Simulation summary

DD-RSH-CAM+SOC predicts that NaTl4Br3I2 in C2/m, No. 12 has a calculated direct gap Eg,dir of 3.769 eV.
HSE06+D3 predicts that SiBr2Cl in C2/m, No. 12 (external pressure of 2 GPa) has a calculated direct gap Eg,dir of 5.527 eV.
HSE06 predicts that Ga3Al3Sb5As in P3m1, No. 156 has a calculated direct gap Eg,dir of 0.683 eV.
B3LYP gives Li2RhO2F in P-3m1, No. 164 a calculated direct gap Eg,dir of 3.965 eV.